Calculated properties

Compound; Space group; Case; Method; Remark; Result
ordered GaSe0.75S0.25; P3m1, No. 156; neutral vacant gallium site (site 1 of 4), 32-atom cell, from the pure elements; PBE+D3(BJ); -; E_form 2.3 eV
LaSi2NbO8; I-4m2; Ga substituting for Si (site 2 of 2), 1 in 8; r2SCAN; doubtful; net spin magnetic moment per cell 0.998 μB
Pb2ZrTiO6; Pmm2, No. 25; indium substituting for lead, 1 in 8; PBEsol; -; substitutional energy 1.1 eV
Cs2KRbS6(010) surface; Cm, No. 8; 11.4 Å film; HSE06@PBE; -; calculated min. direct gap 2.534 eV